Q: What does r2SCAN+rVV10 give for Hf(OEt)4 adsorbed on β-Si3N4(0001) with 6.0 NH2 and 6.0 NH per nm² (molecularly adsorbed at 0.67 per nm²)?
A: The shortest interfacial Hf-N bond, adsorbate Hf to substrate N is 2.35 Å, the shortest N-H···O hydrogen bond length, from surface H to acceptor O is 2.02 Å, the maximum change in Hf–O bond length upon adsorption is 0.078 Å and the maximum change in C–O bond length upon adsorption is 0.014 Å.

Task: estimate the rev-vdW-DF2 result for HfCp(NMe2)3 adsorbed on bare TiN(100) (coverage 0.86 per nm², intact).
Answer: shortest interfacial Hf-N bond, adsorbate Hf to substrate N 2.33 Å

Task: estimate the rev-vdW-DF2 result for Hf(NH2) adsorbed on Hf/N-terminated HfN(100).
Answer: nearest-neighbour Hf_ads–N_surf distance 2.08 Å, shortest Hf(adsorbate)–Hf(surface) bond length 3.10 Å, nearest-neighbour N_ads–Hf_surf distance 2.31 Å, d_Hf–N of the adsorbed species 2.15 Å and d_N–H of the adsorbed species 1.03 Å